Calculations on calcium on the silicon site in 4H-SiC (4H, Si(k) site, q = -2, defect concentration 1×10²⁰ cm⁻³, T = 300 K, RTA, free-carrier scattering neglected) with PBEsol (partly with r2SCAN force constants) + T-matrix and Boltzmann transport (remark: the same calculation in r2SCAN missed its lab check on dopants that give free carriers; the defect's scattering is probably a little low; from a small supercell, whose images affect the defect strongly) yield a phonon frequency at 50% cumulative lattice thermal conductivity of 2.6 THz and a phonon mean free path at 50% cumulative thermal conductivity of 1400 nm.